Computed values

1. bare α-Al$_2$O$_3$ (0001) substrate, surface Al atom (bonded to 3 O, and to N of the adsorbate; 0.4 Å above the adsorbate-free surface's top heavy atom) beside intact adsorbed NH, coverage 0.73 per nm²: PBEsol ΔSCF on r2SCAN+rVV10 geometries Al 2p3/2 relative binding energy (substrate line set to zero) 0.04 eV
2. BCl3 adsorbed on Pt(111), with a quarter layer of O in fcc hollows (2×2), coverage 0.94 per nm², intact: rev-vdW-DF2 (remark: not checked against measurements; partly dissociated, with a bond stretched by over 18%; a bond of the surface opens) adsorption energy, negative when adsorption is favourable -1.63 eV
3. HfZrO$_4$ (Pc), ($\mathrm{Ti_{Hf}}$–$\mathrm{La_{Zr}}$) defect complex, polar orthorhombic phase, Hf and Zr in alternate (001) planes, charge 0, spin 1/2, about C1 symmetry: DD-PBE0 on HSE06 geometries (remark: a lower, rearranged state exists) total spin population on the Hf atoms 0.00 electrons, total spin population on the La atoms 0.02 electrons, total spin population on the O atoms 1.03 electrons, total spin population on the Ti atoms -0.02 electrons, total spin population on the Zr atoms -0.02 electrons
4. Mo(NH$_2$)(HI)I$_3$_ads → Mo(NH$_2$)I$_3$_ads + HI_ads on Mo$_2$N(001) (β phase, Mo/N surface termination): r2SCAN+rVV10//rev-vdW-DF2 (remark: this method puts whole depositions too far uphill; the program warned about an electronic state; close to its periodic image, so may depend on the cell's size) reaction energy E$_{rxn}$, non-interacting separate adsorbates -0.53 eV
5. amorphous gallium zinc oxide with an atomic Ga:Zn ratio of 2:1, O atom (bonded to 2 Ga and 1 Zn at 1.88 to 1.93 Å), defect-free, quenched sample 7: LAK on r2SCAN geometries (remark: such values missed their lab check; a learned potential made the glass) ¹⁷O quadrupolar coupling constant C_Q 5.27 MHz
6. 2H-WSe$_2$, ($\mathrm{H_{i}}$–$\mathrm{Mo_{W}}$) defect complex, 2H polytype, at the measured lattice, charge +1, atom: Se with 2 W at 2.52 Å and 1 Mo at 2.53 Å, 2.5 Å from the defect: PBEsol ΔSCF on r2SCAN geometries (remark: such values missed their lab check, which had only other elements) ΔBE(Se 3d) vs. defect-free bulk 0.35 eV
7. Y adsorbed on free-standing monolayer 1T-PtSe$_2$: DFT-HSE06 (remark: depends on the cell's size; the same atoms are lower as another defect; not checked against measurements) binding energy of the free neutral atom to the sheet (positive if bound) 4.57 eV
8. interstitial H near the interface of GeO2 on Ge(110), 1.3 Å into the amorphous GeO2 from interface 2, bonded to 1 O at charge +1, bonded to 1 O at charge -1: DFT-HSE06 (remark: one site in one model; one charge is only metastable; the H stays a proton, with its electrons on the stack's own atoms; its depth differs with its charge; this method missed its lab check; includes rebonding) mass-weighted displacement ΔQ between charge states +1 and -1 11.1 amu^½ Å
9. 4H-SiC (P6$_3$mc), point defect $\mathrm{Rh_{i}}$, 4H polytype, charge +2, spin 1/2, about Cs symmetry, nucleus: Si with 4 C at 1.86 to 1.88 Å, 4.05 Å from the atom with the most spin: PBEsol on HSE06 geometries site spin magnetisation (Voronoi-cell integration) 0.036 electrons
10. the gas-phase dissociative electron attachment e⁻ + SnMe3(NHMe) → SnMe3 + NHMe⁻: CCSD(T)//ωB97X-D3(BJ) (remark: not checked against measurements) thermodynamic threshold energy at 0 K 2.62 eV
11. clean β-Ga$_2$O$_3$(010) surface, band of the antisymmetric C-H stretch of CH3 bonded to N (mixed with the C-H stretch of CH3 bonded to Si; the lower in wavenumber of 2 such; 2 modes per cell) at the reacting site after the step SiMe3(NMe2) → SiMe3* + NMe2*, 1.4 nm² cell: rev-vdW-DF2 (remark: the product may have lower forms) ⟨d⟩ of the stretching bonds 1.102 Å
12. amorphous gallium zinc oxide with an atomic Ga:Zn ratio of 1:1, Ga atom (bonded to 4 O; 3.98 Å from the defect) at an O vacancy holding two H (charge +2; as one H on metal and a hydroxyl; the missing O was bonded to 2 Ga and 1 Zn; nearest metals Ga at 1.7 Å, Ga at 1.9 Å, Zn at 2.3 Å, Zn at 2.7 Å and Ga at 3.4 Å): DFT-r2SCAN (remark: not checked against measurements; a learned potential made the glass; without the cell's charged background, about 0.2 eV higher per unit of positive charge; with the core hole its sign may differ) initial-state Ga 1s binding energy relative to the average for gallium in the defect-free film 0.02 eV, Ga 1s binding energy shift without final-state effects, relative to the same atom in the absence of the defect 0.07 eV
13. MgZn$_3$Se$_4$ (P$\bar{4}$3m), point defect $\mathrm{Si_{i}}$, an ordered alloy: DD-RSH-CAM (remark: a lower state may be missing; the guest may have taken a host atom's site; this method missed its lab check) upper limit of the stable charge-state range 4 e
14. Ge(111):H (1 H per top Ge), etch step (*Ge)3Ge(CH3) + H2O(g) → (*Ge)2Ge(CH3)(OH) + *GeH (H2O breaking the Ge-Ge back bond), 1.25 nm² cell: rev-vdW-DF2//r2SCAN+rVV10 (remark: r2SCAN+rVV10 missed its lab check on barriers) activation energy from the adsorbed state 2.05 eV, transition-state energy relative to the separated reactants 1.94 eV, energy barrier for the reverse reaction 0.95 eV, ΔE‡_overall (maximum of E$_j$ − E$_i$ with state j after state i) 2.05 eV
15. tetragonal (P42/nmc) ZrO2 with Al on 12.5% of the cation sites and compensating vacancies on 3.12% of the O sites, clamped to the polar phase's (111) plane at -2% biaxial strain, in its own lowest orientation, one quasi-random Zr28Al4O62 cell: r2SCAN+rVV10 (remark: the tetragonal cell is distorted, and is tetragonal only on average) mean Z* of Al 3.17 e, mean Z* of Zr 5.28 e, mean Z* of O -2.59 e
16. 1L-ZrS$_2$ on polar 1L-Al$_2$Se$_3$ (α-In$_2$Se$_3$ type), 1×1 on 1×1 cells, the polar layer strained to fit, as the polar layer's dipole switches from away from ZrS2 to toward it: optB86b-vdW (remark: not checked against measurements; rough, as the gap is nearly or fully closed) electrostatic potential step change, top minus bottom vacuum 2.758 V, valence-band offset shift Δ[E$_v$(ZrS$_2$) − E$_v$(polar layer)] -0.960 eV, ΔCBO (ZrS$_2$ CBM − polar-layer CBM) -1.022 eV, change in the average electrostatic potential at the ZrS$_2$ atoms relative to that at the polar-layer atoms 0.989 V
17. vapor-phase conversion of MoI$_4$ into MoH(CH$_3$)I$_4$ via CH$_4$ oxidative addition: r2SCAN-D4//ωB97X-D3(BJ) (remark: the same calculation in ωB97M-V missed its lab check on activation energies) enthalpy of activation at 298 K (singlet pathway, from separated reactants) 196.3 kJ mol⁻¹
18. the reaction WOF4(g) + CH3OH(g) → W(s) + CO2(g) + 4 HF(g): ωB97M(2) with measured sublimation enthalpies (remark: the same calculation in ωB97M-V missed its lab check) reaction enthalpy at 298 K 2.40 eV
19. surface reaction cyclo[C(CH$_2$CO)CHCHCHCH](ads) → cyclo[C(CH$_2$)CHCHCHCH](ads) + CO(ads) on Ir(100): rev-vdW-DF2 C···C distance in the TS, breaking bond 2.07 Å, imaginary frequency of the transition state (magnitude, rigid slab) 490 cm⁻¹, net charge on the adsorbate at the saddle point (Bader partitioning) -0.32 e, ΔZPE‡ (forward) -0.07 eV
20. HfO$_2$, primary O recoil, monoclinic baddeleyite structure, axes a < b < c, β = 99°, bonded to 3 Hf, 192-atom cell at 0 K, kicked along [0.28 -0.91 -1], 45° from pointing at a bonded neighbour, on a line that passes 0.3 Å from the O atom 2.5 Å ahead: r2SCAN molecular dynamics (remark: this method missed its lab check in oxides; the pseudopotentials are a few % off in the closest collision; from the kinematics of one head-on collision with a free atom) E$_{min}$ of Xe ions to transfer E$_d$ (any surviving defect) 96.6 eV, electron beam energy threshold for any lasting displacement damage 224 keV
21. splitting of CHCHCCHCHCHCC* into co-products CHCCHCHCHCC* and CH* on the (100) face of rhodium: optB88-vdW//rev-vdW-DF2 (remark: the same calculation in rev-vdW-DF2 missed its lab check) barrier height from the adsorbed reactant to the transition state 1.30 eV
22. monoclinic ZrO$_2$ (P2$_1$/c), ($\mathrm{Y_{Zr}}$–$\mathrm{Al_{Zr}}$) defect complex, charge -1, spin 1/2, about C1 symmetry, nucleus: Zr with 7 O at 2.05 to 2.28 Å, 6.76 Å from the atom with the most spin: DD-PBE0 on HSE06 geometries (remark: this charge is never the stable one) quadrupole interaction constant eQV_zz/h for zirconium-91 -23.9 MHz, site spin magnetisation (Voronoi-cell integration) 0.000 electrons
23. HfO$_2$ (polar orthorhombic Pca2₁) doped with Y on 12.5% of the cation sublattice and charge-balanced by vacancies on 3.12% of O sites, (111) film at +2% biaxial strain, one quasi-random Hf28Y4O62 cell, uniform polarization reversal through the tetragonal structure: r2SCAN+rVV10 transition-state cell volume normalised by the number of cation sites 34.35 Å³, calculated bandgap energy (at the transition state) 4.40 eV
24. amorphous indium zinc oxide with an atomic In:Zn ratio of 1:2, Zn atom (bonded to 4 O at 1.96 to 2.05 Å), defect-free, quenched sample 3: LAK on r2SCAN geometries (remark: such values missed their lab check; a learned potential made the glass) ⁶⁷Zn quadrupolar coupling constant C_Q 12.0 MHz